Computed values

Formula; Space group; Theory; States at the Fermi level [per eV per atom]
Os2Sr6ON6; #148; r²SCAN; 0.30
Al3Ag2NiZrSc2; #38; r²SCAN; 0.58
La2Fe3Ge5 (lanthanum iron germanide); #12; r²SCAN; 0.48
intermetallic La4Y5Sc2; #12; r²SCAN; 1.45
intermetallic Hf2Ru3Ir3; #47; r²SCAN; 1.07
PrAg2Ge2 (praseodymium silver germanide); #139; r²SCAN; 0.22
intermetallic RhPdPt; #156; r²SCAN; 1.37
Y12Co6In; Im-3; r²SCAN; 0.73